Computed values

compound; symmetry; theory; result
K4Np3PuS8; R-3m, rhombohedral; r2SCAN+rVV10 shifted to the HSE06 gap; "calculated absorption onset relative to the band gap 0.04 eV; energy at which direct absorption first reaches 10 per micrometre 1.76 eV; direct optical absorption coefficient α at λ = 589 nm 17 per μm; limiting efficiency of a 0.5-micrometre-thick solar cell based on the direct absorption spectrum 31.5 %"
BaZn2Al2; I4/mmm, tetragonal; r²SCAN; "position of the reflectivity dip 430 nm; reflectance at the dip minimum 52 %"
FeRuSb4; P2/m, monoclinic; r²SCAN; electronic density of states at the Fermi level N(E_F) 0.24 per eV per atom
Cu4CrS4; I-42m, tetragonal; r²SCAN; "bulk/shear modulus ratio 2.53; longitudinal speed of sound 5.12 km/s; transverse wave speed c_T 2.60 km/s; average acoustic velocity 2.92 km/s; Debye temp. 339 K; amorphous limit of the lattice thermal conductivity 0.87 W m⁻¹ K⁻¹"